Ba₆S₅Te (C2/m); hybrid DFT (HSE06); calculated minimum direct energy gap: 2.947 eV
Cu₃Sb (copper(I) antimonide) (I4/mmm), fixed Ni₃Sb cell; MS-PBEl; near-Fermi-level density of states (DOS, window half-width ≈ 0.2 eV): 0.344 states/eV per atom; Fermi velocity averaged over the Fermi surface: 8.615 10⁵ m/s
Hf₂N₂S (P6₃/mmc); PET-OMAD-S (machine-learned potential); Voigt–Reuss–Hill shear modulus: 75.95 GPa; Hill Young's modulus E_H: 199.1 GPa; elastic constant C11: 295.1 GPa; elastic constant C12: 164.8 GPa; elastic constant C13: 99.55 GPa; elastic constant C33: 270.2 GPa
Hf₂ZrTiO₈ (Imm2); optPBE-vdW; calculated minimum direct energy gap: 2.673 eV